{"compound": "CuAl2-type AgIn2", "system": "biaxially strained by -3% in the (110) plane", "method": "r²SCAN+D4+SOC", "density of electronic states g(E) within roughly 0.2 eV on either side of the Fermi level [states/eV per atom]": 0.359, "average in-plane stress (tensile positive) [GPa]": -1.812}
{"compound": "hexagonal HfPt2Ga", "space_group": "P6_3/mmc", "system": "biaxially strained by +1.5% in the (11-20) plane", "method": "PBEsol", "density of electronic states g(E) within roughly 0.2 eV on either side of the Fermi level [states/eV per atom]": 0.425, "strain energy Es [meV atom⁻¹]": 6.720, "average in-plane stress (tensile positive) [GPa]": 4.184}
{"compound": "orthorhombic Sc2NiSb", "space_group": "Amm2", "method": "AM05", "density of electronic states g(E) within roughly 0.2 eV on either side of the Fermi level [states/eV per atom]": 0.681, "mean magnitude of the group velocity on the Fermi surface [10⁵ m/s]": 2.711}
{"compound": "tetragonal ScTiP2", "space_group": "I4_1/amd", "system": "with the lattice vectors of ScHfP2", "method": "LDA", "density of electronic states g(E) within roughly 0.2 eV on either side of the Fermi level [states/eV per atom]": 0.504}
{"compound": "IrAuIn2", "space_group": "Pmmm", "method": "LDA (VWN)", "density of electronic states g(E) within roughly 0.2 eV on either side of the Fermi level [states/eV per atom]": 0.417, "mean magnitude of the group velocity on the Fermi surface [10⁵ m/s]": 6.806}
{"compound": "MoRu2Co", "space_group": "P4/mmm", "method": "r2SCAN", "density of electronic states g(E) within roughly 0.2 eV on either side of the Fermi level [states/eV per atom]": 0.844, "mean magnitude of the group velocity on the Fermi surface [10⁵ m/s]": 4.196, "ħω_p (directional average) [eV]": 6.101, "ab-plane unscreened plasma frequency [eV]": 6.311, "bare c-axis plasma frequency ωp,c [eV]": 5.658, "direction-averaged ρλ [10⁻¹⁶ Ω m²]": 7.044}
{"compound": "orthorhombic TaNb3Sn2", "space_group": "Amm2", "method": "LAK", "density of electronic states g(E) within roughly 0.2 eV on either side of the Fermi level [states/eV per atom]": 0.372}
{"compound": "trigonal Hf3ZrO2S2", "space_group": "P3m1", "method": "r2SCAN", "density of electronic states g(E) within roughly 0.2 eV on either side of the Fermi level [states/eV per atom]": 0.323}
{"compound": "PtAg3", "space_group": "Pm-3m", "system": "+1% biaxial strain in the (111) plane", "method": "r2SCAN", "density of electronic states g(E) within roughly 0.2 eV on either side of the Fermi level [states/eV per atom]": 0.282, "mean magnitude of the group velocity on the Fermi surface [10⁵ m/s]": 9.926, "strain energy Es [meV atom⁻¹]": 2.149, "average in-plane stress (tensile positive) [GPa]": 2.022}
{"compound": "tetragonal MnCo5P", "space_group": "P4/mmm", "method": "PBEsol", "density of electronic states g(E) within roughly 0.2 eV on either side of the Fermi level [states/eV per atom]": 1.038, "spin polarization P close to the Fermi level [%]": 27.56, "largest single-site spin moment (m_max) [Bohr magnetons]": 1.366}
{"compound": "trigonal RbMoSeO6", "space_group": "P312", "system": "[11-20] axis strained uniaxially by +2%", "method": "WC", "density of electronic states g(E) within roughly 0.2 eV on either side of the Fermi level [states/eV per atom]": 0.201}
{"compound": "rock-salt ScS", "space_group": "Fm-3m", "system": "+1.2% uniaxial strain along [110]", "method": "r²SCAN-L", "density of electronic states g(E) within roughly 0.2 eV on either side of the Fermi level [states/eV per atom]": 0.549, "mean magnitude of the group velocity on the Fermi surface [10⁵ m/s]": 6.984, "strain energy Es [meV atom⁻¹]": 0.927, "uniaxial normal stress (compression negative) [GPa]": 1.429}
{"compound": "orthorhombic Zr2MgIn", "space_group": "Pmmm", "method": "PBEsol", "density of electronic states g(E) within roughly 0.2 eV on either side of the Fermi level [states/eV per atom]": 0.798, "mean magnitude of the group velocity on the Fermi surface [10⁵ m/s]": 3.423, "Voigt–Reuss–Hill shear modulus [GPa]": 40.74, "Young's modulus (Voigt–Reuss–Hill average) [GPa]": 105.8, "ħω_p (directional average) [eV]": 3.928, "direction-averaged ρλ [10⁻¹⁶ Ω m²]": 14.06}
{"compound": "rhombohedral NiMoO3", "space_group": "R-3", "method": "v2-sregTM", "density of electronic states g(E) within roughly 0.2 eV on either side of the Fermi level [states/eV per atom]": 0.322, "spin polarization P close to the Fermi level [%]": 65.42, "largest single-site spin moment (m_max) [Bohr magnetons]": 1.372}
{"compound": "orthorhombic La5SbP4", "space_group": "Immm", "method": "r2SCAN", "density of electronic states g(E) within roughly 0.2 eV on either side of the Fermi level [states/eV per atom]": 0.064}
{"compound": "hexagonal CoGeN2", "space_group": "P6_3/mmc", "method": "LDA", "density of electronic states g(E) within roughly 0.2 eV on either side of the Fermi level [states/eV per atom]": 0.801}